Computed values

Calculations on SrRuNiO₆ (11-20) (No. 149) (10.0 Å film) with TASK yield a CBM depth below vacuum of 5.56 eV.

Calculations on tysonite-type BiF₃ (0001) (10.7 Å film) with PBEsol+D3 yield a CBM depth below vacuum of 3.53 eV.

With MS1, we obtain for Pb₂CdSTe₂ (11-20) (No. 164) (13.0 Å film) (remark: doubtful: the cells may differ in a second way, such as a distortion that only some of them made, so their differences needn't come from the stated change) a CBM depth below vacuum of 3.88 eV.

With HSEsol, we obtain for BaCuAs (001) (No. 198) (13.2 Å film) a CBM depth below vacuum of 1.94 eV.

Calculations on the (11-20) surface of Mg2SeTe (R3m) (10.9 Å film) with HSE06 yield a CBM depth below vacuum of 3.14 eV.

With LDA, we obtain for the (11-20) surface of Y3ScC2Se2 (P3m1) (3.7 Å film) a CBM depth below vacuum of 2.73 eV.

With HLE17, we obtain for a sheet of Ta2WMoO11 (R3m) (1 layer) (remark: doubtful) a CBM depth below vacuum of 7.94 eV.

With optPBE-vdW, we obtain for a two-dimensional structure of Si₂Se a CBM depth below vacuum of 4.74 eV.

With r2SCAN+rVV10, we obtain for a sheet of TaGaOCl4 (C2) (2 layers) a CBM depth below vacuum of 5.03 eV.

With PBEsol, we obtain for the (010) surface of MgCdHgS3 (Imm2) (4.1 Å film) a CBM depth below vacuum of 4.00 eV.

Calculations on a (001)-oriented film of CsAuTe (about 14 Å thick, with Rb for the outermost Cs) with HSE06 yield a CBM depth below vacuum of 2.44 eV.

With r2SCAN, we obtain for In₄P₂AsSb (11-20) (No. 156) (8.6 Å film) a CBM depth below vacuum of 3.82 eV.

Calculations on Ca₂ZrO₄ (010) (No. 55) (9.8 Å film) with WC yield a CBM depth below vacuum of 1.00 eV.

With r2SCAN, we obtain for Cd₃SSe₂ (010) (No. 9) (6.4 Å film) a CBM depth below vacuum of 3.98 eV.

Calculations on Tl₂HgBr₄ (100) (No. 12) (11.8 Å film) with AM05 yield a CBM depth below vacuum of 3.45 eV.

Calculations on KBiTe₂ (11-20) (No. 166) (4.5 Å film) with r2SCAN yield a CBM depth below vacuum of 2.77 eV.